According to r2SCAN meta-GGA, Pt at the fcc Rh Σ5 (210)[001] symmetric tilt GB (solute concentration at the boundary of 1 atom/0.81 nm²) (remark: not checked against measurements; the host has moments that may be an artifact) has a free surface segregation energy E_seg (bulk Rh substitutional reference, most stable site on either fracture surface, exothermic negative) of -0.39 eV.

At the rev-vdW-DF2//r2SCAN+rVV10 level, the etch reaction 1/2 Al2O3(s) + 3 HCl(g) + 2 CH3CN(g) → AlCl3(CH3CN)2(g) + 1.5 H2O(g) of bulk Al2O3 (R-3c) (remark: only r2SCAN+rVV10 has a lab check's verdict) shows an overall energy of reaction per atom etched of -0.21 eV.

According to r2SCAN+rVV10, a shorted capacitor of polar (Pca21) Hf0.5Zr0.5O2 (111) between Ir(111) electrodes (6 cation planes thick, ordered alloy, fcc Ir strained to fit the film, abrupt single-domain model, polarization counted from cubic fluorite, polarized from bottom to top, with one O vacancy just above cation plane 1 from the bottom (by its place in the cubic fluorite), on a site that is threefold in the bulk, one per 45 Å², neutral cell, planes counted from the interface that the polarization points away from) (remark: not checked against measurements) has a cation–anion polar displacement along the film normal in cation plane 1 of -0.07 Å, a cation–anion polar displacement along the film normal in cation plane 2 of 0.19 Å, a cation–anion polar displacement along the film normal in cation plane 3 of 0.18 Å, a cation–anion polar displacement along the film normal in cation plane 4 of 0.18 Å, a cation–anion polar displacement along the film normal in cation plane 5 of 0.18 Å and a cation–anion polar displacement along the film normal in cation plane 6 of 0.24 Å.

According to r2SCAN meta-GGA, substitutional N on an O site near the amorphous HfO₂/amorphous InGaZn₄O₇ interface (1.7 Å into the amorphous HfO2 from interface 2, at a site bonded to 3 Hf, Fermi level at the VBM of amorphous InGaZn4O7, against N2 molecules and O2 molecules) (remark: one site in one model; includes a wider rearrangement of the stack; not converged with the cell's size; its depth differs with its charge; not checked against measurements) has a formation energy of the +2 charge state of 2.84 eV.